Crystal & Symmetry & Functional & Bulk elastic modulus [GPa] \\
\hline
Ni$_{2}$RhSc$_{3}$ & #123 & DFT-HSE06 & 125 \\
Ni$_{2}$Re & #63 & SevenNet-0 (machine-learned potential) & 267 \\